Calculated properties

a-HfO2 surface, no adsorbates, reaction Hf(tfac)3* + Htfac(g) → Hf(tfac)4* + H* (on O) (tfac = trifluoroacetylacetonate) at a top Hf atom (originally bonded to 5 O), 1.19 nm² surface cell
functional: RPBE//r2SCAN+rVV10
remark: not checked against measurements; a state may be metastable; crowded by its periodic images; one patch of a glass that a learned potential made
ligand-uptake reaction energy: 1.15 eV

SiO2 (P3121), α-quartz structure, in uniaxial strain normal to (11-20), lateral lattice held
functional: r²SCAN
volumetric strain at a tensile strain of 1.2%: 1.2 %
volumetric strain at a tensile strain of 3%: 3.0 %
volumetric strain at a tensile strain of 6%: 6.0 %
volumetric strain at a tensile strain of 9%: 9.0 %
volumetric strain at a tensile strain of 12%: 12.0 %
volumetric strain at a tensile strain of 15%: 15.0 %

C–Si bond scission of adsorbed SiC to C* and Si* on Ir(211)
functional: RPBE//rev-vdW-DF2
energy barrier for the surface reaction from the adsorbed initial state: 0.30 eV

niobium–thallium neutral-atom pair in isolation, lowest potential curve found, separated-atom asymptote set to zero
functional: scalar-relativistic CCSD(T)
remark: not checked against measurements; less sure, as one determinant describes the pair poorly
interaction energy at a separation of 0.35 Å: 11107.0 eV

reaction CH4* → CH3* + H* on Al-terminated θ-CuAl2(001) precovered with 8.2 CH3 per nm², surface cell area 1.46 nm²
functional: r2SCAN+rVV10//rev-vdW-DF2
remark: the same calculation in rev-vdW-DF2 missed its lab check on clean surfaces' barriers; the surface itself rearranges; the layer rearranges into a higher form than its reference, and a lower one may exist
Ea of the reverse step, with the products adsorbed apart as the reference: 1.21 eV

c-BN, Mg substituting for B (MgB), defect charge -1, concentration 1e20 cm⁻³, carrier-phonon scattering not included
functional: r2SCAN + T-matrix and Boltzmann transport
remark: this method missed its lab check on dopants that give free carriers
mean phonon-defect scattering rate τ⁻¹ at 3 THz from the mass perturbation VM alone: 0.027 ns⁻¹
mean phonon-defect scattering rate τ⁻¹ at 4 THz from the mass perturbation VM alone: 0.092 ns⁻¹
mean phonon-defect scattering rate τ⁻¹ at 6 THz from the mass perturbation VM alone: 0.56 ns⁻¹
mean phonon-defect scattering rate τ⁻¹ at 8 THz from the mass perturbation VM alone: 2.4 ns⁻¹
mean phonon-defect scattering rate τ⁻¹ at 12 THz from the mass perturbation VM alone: 32 ns⁻¹
mean phonon-defect scattering rate τ⁻¹ at 16 THz from the mass perturbation VM alone: 71 ns⁻¹

an isolated pair of neutral Li and Ru atoms, lowest electronic state found
functional: scalar-relativistic r2SCAN
E_HOMO at R = 0.1 Å: -4.58 eV
E_HOMO at R = 0.125 Å: -4.66 eV
E_HOMO at R = 0.15 Å: -4.74 eV
E_HOMO at R = 0.2 Å: -4.82 eV
E_HOMO at R = 0.25 Å: -4.88 eV
E_HOMO at R = 0.3 Å: -4.76 eV

Si, O-In pair (O_i–In_Si), defect charge 0, Cs point symmetry
functional: r²SCAN
mean bond length d_O–Si from the defect O to its 2 nearest Si atoms (64-atom host supercell, 1×1×1 k-mesh): 1.631 angstrom
total spin magnetic moment: 1 μ_B

interstitial B at the coincidence interface of Al3Sc(111) with Ti(0001), one solute atom per 0.87 nm², matched at 1:4 surface cells, rotated by 0°, Ti strained by -1.6% and -1.6%
functional: r²SCAN
remark: not checked against measurements; an idealized interface, with no sites tried inside the Ti
most negative segregation energy from an interstitial site in bulk Al3Sc (negative if segregation is favoured): -1.24 eV

N adatom on a freestanding 2H-MoS2 monolayer
functional: HSE06
remark: the same atoms are lower as another defect; such values missed their lab check
transition level ε(0/1+) measured from the VBM: 0.38 eV
donor ionization energy (0/1+): 1.84 eV
Fermi-level position of the +1/0 charge-state transition, with the vacuum level as zero: -6.00 eV
acceptor ionization energy (1-/0): 1.56 eV
transition level ε(1-/0) measured down from the CBM: 0.66 eV
Fermi-level position of the 0/-1 charge-state transition, with the vacuum level as zero: -4.81 eV

wurtzite GaN (P63mc), interstitial F next to interstitial H, charge +1, spin 1/2, about C1 symmetry, nucleus: Ga with 4 N at 1.90 to 1.94 Å, 1.9 Å from the atom with the most spin
functional: r2SCAN on HSE06 geometries
remark: a lower, rearranged state exists
⁶⁹Ga nuclear quadrupole coupling eQV_zz/h: 27.3 MHz
atomic spin population (Voronoi partitioning): -0.004 electrons

Ag, Li on a lattice site (LiAg)
functional: PBEsol
remark: this method missed its lab check
elastic dipole P, with Pij = P δij (positive for expansion of the host): -1.6 eV

water-induced Si–Si bond scission in the Si(OH)2F-SiH3 cluster model of silicon in aqueous solution, associative route in pure H₂O, 3 explicit waters in addition to the reactants
functional: DLPNO-CCSD(T)/CBS//B3LYP-D4 plus ωB97M-V/SMD solvation
remark: this method missed its lab check
effective activation Gibbs energy at 25 °C (maximum rise above the lowest preceding minimum, reactants included): 98.3 kJ/mol
log10 k (Eyring, per bond, k in s⁻¹, 25 °C, pure water): -4.4

pristine copper (111) substrate, surface Cu atom (bonded to 9 Cu, and to Hf of the adsorbate; 0.3 Å below the adsorbate-free surface's top heavy atom) beside intact adsorbed HfI4, surface coverage 1.14 nm⁻²
functional: RPBE ΔSCF on r2SCAN+rVV10 geometries
remark: its lab check passed, but had no case like this
Cu 2p3/2 binding energy (referenced to the Fermi level, calibrated to one measured line): 933.37 eV
ΔBE(Cu 2p3/2) vs. the substrate peak: 0.56 eV

near-interface C_O with added H in a-SiO2/a-InGaZnO4 (model 2), at a depth of 1.7 Å in amorphous SiO2 from interface 1
functional: HSE06
remark: one site in one model; not checked against measurements
E_bind (> 0 if bound) relative to interstitial H 5.0 Å into amorphous SiO2, EF at mid-gap (a-InGaZnO4): 0.38 eV
Eb (positive if bound) vs. interstitial H 5.0 Å into amorphous SiO2, EF at the conduction band minimum of amorphous InGaZnO4: 2.20 eV

AlN, vacancy-vacancy pair (VN–VAl), lowest-energy configuration for each charge state
functional: HSE06
remark: not checked against measurements
ΔEf (q = -1, EF = E_VBM) at a hydrostatic volume change ΔV/V0 = -1.5%: 76 meV
ΔEf (q = -1, EF = E_VBM) at a hydrostatic volume change ΔV/V0 = +1.5%: -99 meV
formation energy at -2% (001) biaxial strain relative to the unstrained crystal, charge state -1, Fermi level at the valence band maximum: 324 meV
formation energy at +2% (001) biaxial strain relative to the unstrained crystal, charge state -1, Fermi level at the valence band maximum: -547 meV
change in defect formation energy at -1% strain under uniaxial stress along [100] for charge state -1, most favorable orientation, Fermi level at the VBM: 69 meV
change in defect formation energy at +1% strain under uniaxial stress along [100] for charge state -1, most favorable orientation, Fermi level at the VBM: -91 meV

monoclinic ZrO2, Sn substituting for Zr (SnZr), charge state q = 0
functional: r²SCAN
Sn off-site displacement Δr: 0.07 angstrom

gaseous SnF4(SMe2), name: (dimethyl sulfide)tetrafluorotin
functional: ωB97M-V without VV10//ωB97X-D3(BJ)
permanent dipole moment: 7.09 D

gas-phase reaction Al(C2H5)3 → AlH(C2H5)2 + C2H4
functional: ωB97M(2)//PBE0-D3(BJ)
remark: the same calculation in ωB97M-V missed its lab check on main-group barriers
enthalpy barrier at 298 K for one step: 128.4 kJ/mol

amorphous 1:1:4 indium-gallium-zinc oxide, Zn atom (bonded to 4 O; 2.90 Å from the defect) at an O vacancy holding one H (charge -1; as H on metal; the missing O was bonded to 4 Zn; nearest metals Zn at 1.1 Å, Zn at 1.6 Å, Zn at 2.2 Å, Zn at 3.2 Å and Zn at 3.3 Å)
functional: LAK on r2SCAN geometries
remark: such values missed their lab check; a learned potential made the glass; metals trap two of the electrons, and in HSE06 such forms are almost never as stable as charge +1; includes a lasting rearrangement of the glass
⁶⁷Zn quadrupole coupling constant (C_Q): 20.2 MHz

a shorted capacitor of wurtzite Al0.67Sc0.33N (0001) between Al(111) electrodes, 8 cation planes thick, ordered alloy with zigzag chains of the rarer cation, fcc Al strained to fit the film, abrupt single-domain model, with 1 N removed and 1 O added for each outermost cation at its top interface, polarized away from the top interface
functional: PBEsol on r2SCAN+rVV10 geometries
remark: not checked against measurements; an electrode reconstructed in the reference capacitor
shift in the top-electrode electron injection barrier, referenced to the stoichiometric interface: -0.34 eV

low-density a-InGaZnO4 model with ρ = 5.53 g·cm⁻³, O atom (bonded to 1 In and 3 Zn; 3.52 Å from the defect) at an O vacancy holding one H (charge +1; as H on metal; the missing O was bonded to 1 Ga and 2 Zn; nearest metals Zn at 2.1 Å, Ga at 2.2 Å, Zn at 2.5 Å, Zn at 3.3 Å and Ga at 3.8 Å)
functional: LAK on r2SCAN geometries
remark: such values missed their lab check; a learned potential made the glass; includes a lasting rearrangement of the glass
¹⁷O C_Q: 1.52 MHz

B1 LaS, r2SCAN lattice parameters and atomic positions
functional: r2SCAN with spin–orbit coupling + Boltzmann transport with a constant mean free path
remark: not checked against measurements; without dispersion, so weakly bound layers or chains may lie too far apart
relative resistivity change in a transverse magnetic field (orbital effect, averaged over three axes, B times mean free path of 100 T nm): 0.14 %
relative resistivity change in a transverse magnetic field (orbital effect, averaged over three axes, B times mean free path of 1000 T nm): 4.1 %
orbital Δρ/ρ (B ∥ I, three-axis average, Bℓ = 100 T nm): 0.12 %
orbital Δρ/ρ (B ∥ I, three-axis average, Bℓ = 1000 T nm): 1.8 %

aqueous oxidation of the Ge-Ge bond of GeH(SiH3)2-GeH3 (a cluster model of SiGe) by HO2⁻, with 3 extra water molecules treated explicitly, 1 mol L⁻¹ etchant, oxidation via a multistep mechanism
functional: ωB97M-V/C-PCM//B3LYP-D4
remark: this method missed its lab check; the change with temperature is unreliable; ωB97M-V's barriers for Ge and SiGe are far above those from measured etch rates
common logarithm of the transition-state theory (TST) rate per bond per second in 1 molar etchant at 80 °C: -5.4

gaseous Hf(MeCp)(NMe2), name: (dimethylamido)(methylcyclopentadienyl)hafnium
functional: binary-encounter-Bethe (BEB) theory on Hartree-Fock orbitals with an ωB97M-V threshold
remark: not checked against measurements; Hartree-Fock's electronic state may differ from DFT's; a ground state's spin is unsure; spin-contaminated
total electron impact ionisation cross-section at 50 eV: 26.1 Å²
total electron impact ionisation cross-section at 70 eV: 27.1 Å²
total electron impact ionisation cross-section at 100 eV: 26.1 Å²
total electron impact ionisation cross-section at 200 eV: 20.4 Å²
total electron impact ionisation cross-section at 500 eV: 11.8 Å²
total electron impact ionisation cross-section at 1000 eV: 7.14 Å²

the gas-phase dissociative ionization e⁻ + SiMe3(NHSiMe3) → SiMe2(NHSiMe3) + CH3⁺ + 2 e⁻
functional: PBE0-D3(BJ)//ωB97X-D3(BJ)
remark: not checked against measurements
Eth (thermochemical, 0 K): 13.77 eV

the reaction Sc(N(CH3)2)2* → Sc(N(CH3)2)* + N(CH3)2* on Al/Sc-terminated Al3Sc(111)
functional: r2SCAN+rVV10//rev-vdW-DF2
remark: the same calculation in rev-vdW-DF2 missed its lab check
energy barrier for the surface reaction from the adsorbed initial state: 1.17 eV

fluorinated wz-ZnO(10-10), 11.9 F nm⁻², reaction Zn(C2H5)* + F* → Zn vacancy + ZnF(C2H5)(g) at a top Zn atom (originally bonded to 4 F and 1 O), 1.34 nm² surface cell
functional: RPBE//r2SCAN+rVV10
remark: not checked against measurements; the surface is metastable, as it has a lower form
desorption energy of the volatile etch product: 0.33 eV

gaseous Mo(OH)3, name: trihydroxomolybdenum
functional: ωB97M-V//ωB97X-D3(BJ)
energy of the optimised anion relative to the vertically formed anion: -0.20 eV

nitrogen dangling bond (two silicon neighbors) with added hydrogen close to the interface between Si2N2O and (001) silicon, at a depth of 4.7 Å in amorphous Si2N2O from interface 2
functional: HSE06
remark: one site in one model; a lower structure may be missing; not checked against measurements
binding energy (positive if bound) relative to interstitial H 4.5 Å into the amorphous Si2N2O (Fermi level at the VBM of Si): 1.13 eV
binding energy (positive if bound) relative to interstitial H 4.5 Å into the amorphous Si2N2O (Fermi level at mid-gap of Si): 1.13 eV
binding energy (positive if bound) relative to interstitial H 4.5 Å into the amorphous Si2N2O (Fermi level at the CBM of Si): 1.13 eV

wurtzite InN (P63mc), C on In's site
functional: HSE06
remark: a further charge may be stable; this method missed its lab check
highest stable charge state: 1 e
q_min (lowest stable charge state): 0.00 e

clean (110) surface of molybdenum, reaction BuPO3H2 → PC4H11O2* + O* (BuPO3H2 = butylphosphonic acid), 1.12 nm² periodic slab, gas held at 10 Pa
functional: transition-state theory on r2SCAN+rVV10
remark: this method missed its lab check on sticking probabilities; with estimated vibrations
log10 of the frequency factor for reaction of the adsorbed molecule in s⁻¹ at 250 °C: 12.9
log10(k/s⁻¹) from the adsorbed state at 250 °C: 5.2